compound & symmetry & theory & incompressibility [GPa] \\
\hline
rhombohedral YInSe$_{2}$ & R3m, no. 160 & GGA-PBEsol & 41 \\
monoclinic RbInSeS & P2/m, no. 10 & SevenNet-l3i5 (machine-learned potential) & 35 \\
Ag2ZnAsSe3S & P1 & PET-MAD-S 1.6 (machine-learned potential) & 50 \\
CuBSTe & I212121 & HSE03+SOC & 81 \\
tetragonal Nb$_{4}$Ni$_{3}$PtSi$_{8}$ & I$\bar{4}$2m, no. 121 & PET-OMat-S (machine-learned potential) & 163 \\
trigonal MgLaPt$_{2}$Al$_{2}$ & P$\bar{3}$m1, no. 164 & MACE-MPA-0 (machine-learned potential) & 85 \\
orthorhombic In$_{2}$Ga$_{2}$AsSb$_{3}$ & Amm2, no. 38 & GGA-PBEsol & 49 \\
wolframite-type iron(II) molybdate & - & GGA-PBEsol & 175 \\
orthorhombic Co$_{5}$Al$_{5}$Ga & Imm2, no. 44 & MACE-MPA-0 (machine-learned potential) & 164 \\
cubic KNaMnH$_{6}$ & F$\bar{4}$3m, no. 216 & r²SCAN & 19 \\
orthorhombic CaThBr$_{6}$ & Pmma, no. 51 & rVV10 & 28 \\
trigonal Ni$_{3}$Cu$_{2}$Al & P$\bar{3}$m1, no. 164 & EAM (force field) & 99 \\